First-principles data

Compound; System; Theory; Remark; Result
the reaction SiF2I2* → SiF2I* + I* on Si-terminated C49-TiSi2(021) (axes a < c < b); -; harmonic transition-state theory on r2SCAN+rVV10//rev-vdW-DF2; the same calculation in rev-vdW-DF2 missed its lab check on barriers; "log10 k_f(200 °C) in s⁻¹ 10.3; log10 k_f(300 °C) in s⁻¹ 10.7; log10 k_f(400 °C) in s⁻¹ 11.0; log₁₀ of the surface reaction probability per collision from the gas phase at 300 °C -2.8"
reaction Al(CH3)2Cl* → Al(CH3)2* + Cl* on Al-terminated θ-CuAl2(001) precovered with 6.8 CH3 per nm²; simulation cell of 1.46 nm² in the surface plane; harmonic transition-state theory on optB88-vdW//rev-vdW-DF2; "the same calculation in rev-vdW-DF2 missed its lab check on clean surfaces' barriers; the surface itself rearranges; the layer rearranges into a higher form than its reference, and a lower one may exist; the saddle is mainly another motion than the bond's breaking"; "log10 k_f(200 °C) in s⁻¹ -0.6; log10 k_f(300 °C) in s⁻¹ 1.4; log10 k_f(400 °C) in s⁻¹ 2.8; log10 of the reverse rate constant in s⁻¹ at 300 °C, per site at unit coverages 8.8; decadic logarithm of the reactive sticking coefficient at 300 °C in the absence of blocking by the layer -10.0"
removal of the CH3C(O)CC(CH3)O ligand from adsorbed Mo(CH3C(O)CC(CH3)O) on Mo(110) to form Mo* + CH3C(O)CC(CH3)O*; -; harmonic transition-state theory on RPBE//rev-vdW-DF2; -; "log10 k_f(200 °C) in s⁻¹ 6.1; log10 k_f(300 °C) in s⁻¹ 7.2; log10 k_f(400 °C) in s⁻¹ 8.0; log10 of the reverse rate constant in s⁻¹ at 300 °C, per site at unit coverages 4.7"
loss of one N atom from adsorbed CH2N to the surface, forming CH2* and N*, on Al-terminated Al3Ti(110); -; harmonic transition-state theory on rev-vdW-DF2; this method missed its lab check on barriers; "log10 k_f(200 °C) in s⁻¹ 2.0; log10 k_f(300 °C) in s⁻¹ 3.9; log10 k_f(400 °C) in s⁻¹ 5.3; log10 of the reverse rate constant in s⁻¹ at 300 °C, per site at unit coverages 1.0"
the reaction Al(CH3)ClF* → AlClF* + CH3* on Al/Rh-terminated RhAl(110); -; harmonic transition-state theory on rev-vdW-DF2; this method missed its lab check on barriers; "log10 k_f(200 °C) in s⁻¹ 9.2; log10 k_f(300 °C) in s⁻¹ 9.6; log10 k_f(400 °C) in s⁻¹ 10.0; log10 of the reverse rate constant in s⁻¹ at 300 °C, per site at unit coverages 10.4; log₁₀ of the surface reaction probability per collision from the gas phase at 300 °C 0.0"
H* + Nb(CH3)3Cl2* → HCl* + Nb(CH3)3Cl* on Si-terminated NbSi2(10-12); -; harmonic transition-state theory on optB88-vdW//rev-vdW-DF2; "the same calculation in rev-vdW-DF2 missed its lab check on barriers; a lower path, on which other bonds change too, may exist"; "base-10 logarithm of the per-site forward rate constant in s⁻¹ at 200 °C and unit coverages -5.0; base-10 logarithm of the per-site forward rate constant in s⁻¹ at 300 °C and unit coverages -1.7; base-10 logarithm of the per-site forward rate constant in s⁻¹ at 400 °C and unit coverages 0.7; log10 of the reverse rate constant in s⁻¹ at 300 °C, per site at unit coverages 5.3"
conversion of adsorbed HCOOH and adsorbed chlorine into adsorbed HCOO and adsorbed HCl on Ir(111); -; harmonic transition-state theory on rev-vdW-DF2; this method missed its lab check on barriers; "base-10 logarithm of the per-site forward rate constant in s⁻¹ at 200 °C and unit coverages 8.7; base-10 logarithm of the per-site forward rate constant in s⁻¹ at 300 °C and unit coverages 9.8; base-10 logarithm of the per-site forward rate constant in s⁻¹ at 400 °C and unit coverages 10.4"
reaction Ta(N(CH3)2)2(NH3)* → Ta(HN(CH3)2)(N(CH3)2)(NH2)* on N-terminated ε-TaN(10-11); -; harmonic transition-state theory on RPBE//rev-vdW-DF2; -; "log10 k_f(200 °C) in s⁻¹ 5.7; log10 k_f(300 °C) in s⁻¹ 7.1; log10 k_f(400 °C) in s⁻¹ 8.1; log10 k_b(300 °C) in s⁻¹, backward reaction 5.6"